Simulation summary

We ran HSE06 hybrid DFT on a neutral Va_As center (4-fold site) in tetragonal NaBe₄As₃ (space group P4/mmm) (64-atom cell, from the pure elements) (remark: doubtful: it includes the strain energy of another functional's geometry) and found that its formation energy E_f is 3.25 eV. When a neutral Va_Mg center in cubic Mg₂Sc₆C (space group Fm3̄m) (36-atom cell, from the pure elements) is calculated with DFT-LDA (remark: doubtful: it includes the strain energy of another functional's geometry), the formation energy E_f is 2.38 eV. We ran DFT (PBEsol) on a neutral Va_P center (next to 2 Mo, 1 P and 2 W) in monoclinic W₂Mo₂P₅As₃ (space group Cm) (36-atom cell, from the pure elements) and found that its formation energy E_f is 3.77 eV. We ran DFT-LDA on a neutral Si vacancy (site 6 of 7) in GeSi15 (space group R3) (32-atom cell, Si-rich) (remark: doubtful: it includes the strain energy of another functional's geometry) and found that its formation energy E_f is 2.04 eV. When a neutral Va_Al center (site 1 of 6) in rhombohedral GaAl₆N₃P₄ (space group R3m) (42-atom cell, from the pure elements) is calculated with MACE-MPA-0 (machine-learned potential), the formation energy E_f is 3.88 eV. We ran DFT-LDA on a neutral Siᵢ center in tetragonal Si₅C₃ (space group I4̄2m) (32-atom cell, C-rich) (remark: doubtful: it includes the strain energy of another functional's geometry) and found that its formation energy E_f is 4.54 eV. We ran HSE06 hybrid DFT on a neutral Fe vacancy (next to 2 Co, 4 Fe, 2 Mn and 4 Ni) in MnFe4CoNi2 (space group P2/m) (32-atom cell, from the pure elements) (remark: doubtful: it includes the strain energy of another functional's geometry) and found that its formation energy E_f is 0.52 eV. When a neutral S-on-Mo antisite in W3MoS2Te6 (space group Pmm2) (48-atom cell, from the pure elements) is calculated with PET-OMAD-S (machine-learned potential) (remark: doubtful: it includes the strain energy of another functional's geometry), the formation energy E_f is 3.49 eV. When a neutral Va_Ba center (site 1 of 2) in trigonal Ba₃RuCu₂O₉ (space group P3̄m1) (30-atom cell, from the pure elements) is calculated with DFT (PBEsol) (remark: doubtful), the formation energy E_f is 8.32 eV. We ran r2SCAN meta-GGA on a neutral Au_Ag center in tetragonal Au₂AgSn (space group P4/mmm) (32-atom cell, from the pure elements) and found that its formation energy E_f is 0.05 eV. When a neutral Va_Te center (site 3 of 3) in monoclinic NbW₃Se₅Te₃ (space group Cm) (24-atom cell, from the pure elements) is calculated with r2SCAN+SOC (remark: doubtful: it includes the strain energy of another functional's geometry), the formation energy E_f is 2.27 eV. When a neutral Va_Ir center in rhombohedral LaIrAs₂ (space group R3̄m) (32-atom cell, from the pure elements) is calculated with r2SCAN meta-GGA, the formation energy E_f is 3.09 eV. When a neutral La_Sr center (site 2 of 2) in monoclinic NaSr₂LaS₄ (space group P2/m) (32-atom cell, from the pure elements) is calculated with DFT (PBEsol), the formation energy E_f is -0.24 eV. When a neutral Zr_Sc center in cubic Sc₆ZrS₈ (space group Fm3̄m) (30-atom cell, from the pure elements) is calculated with HSE06 hybrid DFT (remark: doubtful: it includes the strain energy of another functional's geometry), the formation energy E_f is 0.97 eV. When a neutral Va_Ti center (4-fold site) in trigonal Ti₆GeSi₂ (space group P31m) (54-atom cell, from the pure elements) is calculated with DFT (PBEsol), the formation energy E_f is 2.53 eV. When a neutral Ba vacancy (next to 12 Ag and 6 Au) in Ba2Au5Ag5 (space group Pmmm) (24-atom cell, from the pure elements) is calculated with r2SCAN meta-GGA, the formation energy E_f is 2.98 eV. When a neutral Va_Rh center (8-fold site) in tetragonal Rh₃CuAl₂ (space group P4/mmm) (24-atom cell, from the pure elements) is calculated with DFT-LDA (remark: doubtful: it includes the strain energy of another functional's geometry), the formation energy E_f is 1.71 eV. When a neutral Ir_Co center in tetragonal ScIrCoB₂ (space group I4̄m2) (25-atom cell, from the pure elements) is calculated with DFT-LDA (remark: doubtful: it includes the strain energy of another functional's geometry), the formation energy E_f is 0.03 eV. We ran DFT (PBEsol) on a neutral Va_Zr center in hexagonal ZrTa₂AlC₂ (space group P6₃/mmc) (48-atom cell, from the pure elements) and found that its formation energy E_f is 6.17 eV. We ran r2SCAN meta-GGA on a neutral Sc vacancy (13-fold site) in Sc3Ru2Au (space group P4/mmm) (24-atom cell, from the pure elements) (remark: doubtful) and found that its formation energy E_f is 3.73 eV. We ran r2SCAN meta-GGA on a neutral Ga vacancy in Co3Ga3Ge (space group R-3m) (28-atom cell, from the pure elements) and found that its formation energy E_f is 1.51 eV. We ran MACE-MPA-0 (machine-learned potential) on a neutral Ta_Sn center in trigonal Ta₆CoSn₂ (space group P31m) (27-atom cell, from the pure elements) and found that its formation energy E_f is 0.65 eV. When a neutral Va_Hf center (site 3 of 3) in trigonal Hf₃S₄Te₂ (space group P3m1) (36-atom cell, from the pure elements) is calculated with HSE06+D3(BJ) (remark: doubtful: it includes the strain energy of another functional's geometry), the formation energy E_f is 5.27 eV. When a neutral Liᵢ center in monoclinic Ga₂NP (space group Cm) (24-atom cell, from the pure elements) is calculated with MACE-MPA-0 (machine-learned potential), the formation energy E_f is -0.40 eV.